DFT results

Ca5VO6 (C2/m), S substituting for O (site 1 of 2), 1 in 24; r2SCAN+rVV10 (remark: not the ground state; doubtful: it includes the strain energy of another functional's geometry); ΔE_sub 3.31 eV